{"compound": "La3CuO6", "space_group": "Cmc21", "method": "DFT-HSE06", "computed least direct gap [eV]": 2.21}